Within r2SCAN+rVV10, (NH4)2Cd(NH3)2(C2O4)Cl2 (space group P2/c) is found to have a net spin moment of 0.0 μB per atom. Within r2SCAN meta-GGA, Hf7WGa8Ge8 (space group Pm) is found to have a net spin moment of 0.0 μB per atom. Mg3Ni2Sn (space group Fd-3m) was studied in r2SCAN+rVV10, where its net spin moment equals 0.0 μB per atom. Within r2SCAN meta-GGA, Ni5Pt3O12 (space group R3c) (remark: the magnetic order is undecided) is found to have a net spin moment of 0.4 μB per atom. CdF2 (space group P42/mnm) was studied in HSE06 hybrid DFT, where its net spin moment equals 0.0 μB per atom. Within DFT (PBEsol), AgPbRu2O7 (space group Imma) is found to have a net spin moment of 0.0 μB per atom. Within r2SCAN meta-GGA, LiCa2CeSeS3 (space group Pnma) (remark: the magnetic order is undecided) is found to have a net spin moment of 0.0 μB per atom. HfTi7 (space group P-6m2) was studied in r2SCAN meta-GGA, where its net spin moment equals 0.0 μB per atom.